First-principles data

With RPBE//r2SCAN+rVV10, we obtain for the reaction Hf(NH3)2* + 4 F* → Hf vacancy + HfF4(NH3)2(g) at a top Hf atom (originally bonded to 6 F) on amorphous HfF$_4$ (1.39 nm² surface cell) (remark: not checked against measurements; one site of one small amorphous model) an energy required for desorption of the etch product of 0.84 eV.
Calculations on the reaction Al(HCOO)* + 2 F* → AlF2(HCOO)(g) at the added Al atom (originally bonded to 5 F) on α-AlF$_3$(01$\bar{1}$2) decorated with a single added AlF$_3$ unit (1.92 nm² surface cell) with HSE06-D3(BJ)//r2SCAN+rVV10 (remark: not checked against measurements; a state may be metastable) yield an energy required for desorption of the etch product of 3.09 eV.